Computed values

formula	symmetry	system	functional	remark	result
AuTe2I	Pmma	r2SCAN structure, axes b < c < a	LAK + Boltzmann transport with a constant mean free path	the same calculation in r2SCAN missed its lab check; without dispersion, so weakly bound layers or chains may lie too far apart; its Fermi surface is small, so slight doping could change this greatly; so anisotropic that a polycrystal's value can lie far from the mean	ordinary RH at 295 K (H ∥ a, low-field limit, negative if electron-like) 122 ×10⁻¹⁰ m³/C; initial slope dρ_H/dB of the ordinary Hall resistivity for B ∥ b at 295 K (negative if electron-like) -613 ×10⁻¹⁰ m³/C; low-field ordinary Hall coeff. (295 K, B ∥ c, n-type negative) -119 ×10⁻¹⁰ m³/C; ordinary Hall coefficient R0 in the weak-field limit at 295 K, averaged over directions (negative for electron-like carriers) -203 ×10⁻¹⁰ m³/C
am-InGaZnO4	-	O atom (bonded to 3 In; 3.65 Å from the defect) at interstitial H (charge +1; as a hydroxyl; nearest metals Zn at 2.3 Å, Zn at 2.3 Å, Zn at 2.5 Å, In at 2.6 Å and Ga at 2.9 Å)	LAK on r2SCAN geometries	such values missed their lab check; a learned potential made the glass	C_Q(¹⁷O) 4.45 MHz
self-adatom on Ir(111) precovered with 9.7 O atoms nm⁻²	-	supercell area of 1.03 nm²	rev-vdW-DF2	this method missed its lab check on clean surfaces; the layer rearranges into a higher form than its reference, and a lower one may exist; the search may have missed a lower arrangement of the layer	formation energy, Ir(s) reference 1.09 eV; E_ads − E_ads(clean surface), positive if weaker -0.74 eV
single gas-phase pair of neutral Ar and Re atoms	-	lowest state found, referenced to the free atoms	scalar-relativistic MP2	not checked against measurements; lacks spin-orbit coupling, which matters here	energy relative to the separated atoms at R = 1.6 Å 12.66 eV; energy relative to the separated atoms at R = 1.8 Å 6.471 eV; energy relative to the separated atoms at R = 2 Å 3.338 eV; energy relative to the separated atoms at R = 2.2 Å 1.879 eV; energy relative to the separated atoms at R = 2.4 Å 1.114 eV; energy relative to the separated atoms at R = 2.6 Å 0.660 eV
[AlF4(H2O)2]- (solvent: water)	-	octahedral, spin multiplicity 1	B3LYP-D4/C-PCM with no outer waters	-	d(O–H) of the most positively charged hydrogen 0.971 Å; zero-point energy 152.6 kJ mol⁻¹; CN of Al 6
MnBr(CO)⁻ formation through loss of neutral CO in DEA to gaseous MnBr(CO)2	-	-	PBE0-D3(BJ)//ωB97X-D3(BJ)	not checked against measurements	thermodynamic threshold (T = 0 K) -0.54 eV
unsupported (110) nanosheet comprising 8 cationic layers of orthorhombic Pca21-ZrO2	-	polarization along c, HF adsorbed on both sides, 1 per side per 37 Å² surface cell	HSE06 on r2SCAN+rVV10 geometries	not checked against measurements; sensitive to the arrangement of H; the k-mesh can miss a band edge	ionisation potential averaged over the two faces 8.23 eV; χ (mean of both faces) 2.72 eV; calculated VBM–CBM gap (counting any surface states) 5.5 eV
the aqueous cleavage of the Si-C bond of Si(OH)3-CH2Cl (a cluster model of a low-k film, as made or after a plasma) by OH⁻	-	3 further explicit waters, etchant at 1 mol/L, associative path	ωB97M-V/SMD//B3LYP-D4	this method missed its lab check	G_rel of the reactant complex (RC) at 25 °C, with the infinitely separated reactants set to zero -13.0 kJ mol⁻¹; activation free energy ΔG‡ from the isolated reactants to TS1 at 25 °C (H transfer with formation of the Si-O bond) 41.9 kJ mol⁻¹; Gibbs free energy of the intermediate (adduct) relative to the separated reactants at 25 °C 11.5 kJ mol⁻¹; ΔG_TS2 relative to the free reactants (Si-C breaking with H transfer, T = 25 °C) 79.2 kJ mol⁻¹; G_rel of the product complex (25 °C, reference: infinitely separated reactants) -109.4 kJ mol⁻¹
CO2* → CO* + O* on Rh(111) precovered with 6.0 × 10¹⁴ CO cm⁻²	-	supercell area of 1.01 nm²	RPBE//rev-vdW-DF2	not checked against measurements	energy of reaction with all species adsorbed separately 0.15 eV
host-network oxygen near the interface of a-In3GaZn2O8 covered by a-HfO2	-	1.2 Å into the amorphous HfO2 from interface 2, total charge +1, reaction: O-H → H on another O, sought towards the channel's middle	r2SCAN + harmonic transition-state theory	one path at one site in one model; only H's modes are counted; no tunnelling; not checked against measurements	factor by which the forward reaction is faster with hydrogen than with deuterium at 125 °C 3.7; factor by which the forward reaction is faster with hydrogen than with deuterium at 400 °C 2.3
reaction NH3* → NH2* + H* on Ru(0001) precovered with 0.6 cymene per nm²	-	1.59 nm² cell, cymene: p-cymene	harmonic transition-state theory on r2SCAN+rVV10//rev-vdW-DF2	the same calculation in rev-vdW-DF2 missed its lab check on clean surfaces' barriers	log10 of the forward rate constant in s⁻¹ at 200 °C 0.7; log10 of the forward rate constant in s⁻¹ at 300 °C 2.9; log10 of the forward rate constant in s⁻¹ at 400 °C 4.4; log₁₀(k_−1/s⁻¹), reverse step, per site with θ = 1 for each reacting adsorbate, T = 300 °C 0.2
CHCHCH on Al-terminated θ-CuAl2(001)	-	-	rev-vdW-DF2	this method missed its lab check	ΔE_form (ref. CH4(g) and H2(g)) 2.93 eV
Ni5Ga3	Cmmm	orientation-averaged, single crystal, fully diffuse surfaces, a < b	r2SCAN + a Boltzmann size-effect model	not checked against measurements; its bulk resistivity comes from a calculation that missed its lab check	electrical resistivity at T = 295 K for a square cross-section interconnect line with 5 nm width 40.4 uOhm cm; electrical resistivity at T = 295 K for a square cross-section interconnect line with 10 nm width 26.8 uOhm cm; electrical resistivity at T = 295 K for a square cross-section interconnect line with 20 nm width 20.0 uOhm cm; electrical resistivity at T = 295 K for a square cross-section interconnect line with 50 nm width 16.0 uOhm cm
In-Ga-Zn oxide (amorphous, 1:3:2 metal atomic ratio)	-	O atom (bonded to 2 Ga and 1 Zn; 2.96 Å from the defect) at interstitial H (charge +1; as a hydroxyl; nearest metals Ga at 2.5 Å, Ga at 2.6 Å, In at 2.9 Å, In at 3.3 Å and Zn at 3.5 Å)	DFT (r2SCAN)	not checked against measurements; a learned potential made the glass; without the cell's charged background, about 0.2 eV higher per unit of positive charge; with the core hole its sign may differ	initial-state chemical shift of the O 1s binding energy from its mean in the defect-free film 0.30 eV; initial-state O 1s core-level shift (CLS) from the same atom's binding energy in the pristine structure 0.16 eV
reaction [TiO(OH)3]⁻ + H2O ⇌ [TiO(OH)4]²⁻ + H⁺ in aqueous solution	-	-	DLPNO-CCSD(T)/CBS//B3LYP-D4 plus ωB97M-V/SMD solvation with no outer waters and a literature proton hydration energy	the same calculation in ωB97M-V/SMD missed its lab check; the method's mean absolute error on like measurements is 4.4 log units	acid dissociation exponent at 25 °C 20.4
the gas-phase reaction GaMe(NMe2)2 → Ga(NMe2)2 + Me	-	-	a collision-limit estimate on r2SCAN-D4//PBE0-D3(BJ)	not checked against measurements	log10 of the upper limit to the high-pressure-limit rate constant (s⁻¹) at 200 °C -14.1; log10 of the upper limit to the high-pressure-limit rate constant (s⁻¹) at 300 °C -8.5; log10 of the upper limit to the high-pressure-limit rate constant (s⁻¹) at 400 °C -4.6